DFT results

With PBE, we obtain for Ti2PtNiSi2 (P2_1/m) a density of states N(E) averaged over approximately E_F ± 0.4 eV of 0.508 states/eV per atom.
Calculations on Hf3Ni2Si3 (Cmcm) (-0.8% biaxial strain in the (010) plane) with PBEsol yield a density of states N(E) averaged over approximately E_F ± 0.4 eV of 0.483 states/eV per atom, an E_strained − E_unstrained of 1.669 meV/atom and a mean in-plane normal stress in the tension-positive convention of -2.256 GPa.
Calculations on SrEuRu4Al6 (P6/mmm) with PBEsol yield a density of states N(E) averaged over approximately E_F ± 0.4 eV of 0.986 states/eV per atom, a spin polarisation in the vicinity of the Fermi level of 34.49 % and a largest local spin magnetic moment μ_spin of 6.492 μB.
With PBEsol, we obtain for ordered Ta5Ge1.5Si1.5 (Fmm2) (+2.4% uniaxial strain along [100], other dimensions held) a density of states N(E) averaged over approximately E_F ± 0.4 eV of 0.389 states/eV per atom.